{"compound": "MgNi", "space_group": "Pm-3m", "system": "(110) surface", "method": "RPBE", "remark": "on (110), next to Ni", "Ea(CH4(g) dissociative adsorption, RPBE) [eV]": 1.23, "transition-state energy ETS for dissociative adsorption of CH4 with the RPBE functional [eV]": 1.23}
{"compound": "Ta5Ni8", "space_group": "R-3m", "system": "(0001) surface", "method": "RPBE", "remark": "on the second side of (0001), C next to Ta, H to Ni and Ta", "Ea(CH4(g) dissociative adsorption, RPBE) [eV]": 0.659, "transition-state energy ETS for dissociative adsorption of CH4 with the RPBE functional [eV]": 0.66}
{"compound": "CuPt-ordered GaAlAs2", "space_group": "R3m", "system": "(11-20) surface", "method": "RPBE", "remark": "on (11−20), C next to Al, H to Al and As", "Ea(CH4(g) dissociative adsorption, RPBE) [eV]": 1.753, "transition-state energy ETS for dissociative adsorption of CH4 with the RPBE functional [eV]": 1.75}
{"compound": "rock salt NZr", "system": "(100) surface", "method": "RPBE", "remark": "on (100), C next to Zr, H to N and Zr", "Ea(CH4(g) dissociative adsorption, RPBE) [eV]": 1.53, "transition-state energy ETS for dissociative adsorption of CH4 with the RPBE functional [eV]": 1.53}